Calculated properties

Within TASK on r2SCAN geometries, Si3Ge:Sb (P-4m2, [Sb] = 3.8×10²⁰ cm⁻³, 1.04% of Si sites) (ordered alloy, periodic neutral dopants, 2Si+2Ge neighbor site, undoped r2SCAN lattice parameters, site sym. mm2, w/o SOC) (remark: the same calculation in HSE06 missed its lab check; another form is close in energy, and other methods may prefer it) is found to have a computed electron-induced band gap change in the pristine host (jellium model, equal carrier density) of -0.014 eV.
Within r2SCAN meta-GGA, Si3Ge (P-4m2) with Tl on 6.25% of the Ge sites (7.5×10²⁰ cm⁻³) (ordered alloy, periodic array of neutral dopants, at the undoped r2SCAN lattice, no spin-orbit coupling) (remark: the same calculation in HSE06 missed its lab check) is found to have a computed hole-induced band gap change in the pristine host (jellium model, equal carrier density) of 0.016 eV, an optical effective mass of the undoped host with the same number of holes in a jellium background of 0.345 m_e and an unscreened plasma frequency ħω_p (undoped host, same hole density, compensating jellium) of 1.74 eV.
cubic SrTiO3 (Pm-3m) with H on 4.17% of the O sites (2.1×10²¹ cm⁻³) (periodic array of neutral dopants, at the undoped r2SCAN lattice, no spin-orbit coupling) was studied in r2SCAN meta-GGA (remark: the same calculation in HSE06 missed its lab check), where its computed electron-induced band gap change in the pristine host (jellium model, equal carrier density) equals 0.177 eV, its m*e,opt of the undoped host at matched carrier density with jellium compensation equals 0.790 m_e and its unscreened ωp of the jellium-compensated pristine host at equal electron concentration equals 1.91 eV.
Br-doped wurtzite CdS (P6₃mc) with 6.25% of the S sites replaced by Br (1.2×10²¹ cm⁻³) (periodic dopant array, charge state q = 0, cell fixed to the undoped r2SCAN+rVV10 lattice, no SOC) was studied in LAK on r2SCAN geometries (remark: the same calculation in HSE06 missed its lab check), where its computed electron-induced band gap change in the pristine host (jellium model, equal carrier density) equals -0.003 eV, its optical band gap widening (undoped host, same electron concentration, jellium background) equals 1.518 eV, its m*e,opt of the undoped host at matched carrier density with jellium compensation equals 0.509 m_e and its unscreened ωp of the jellium-compensated pristine host at equal electron concentration equals 1.84 eV.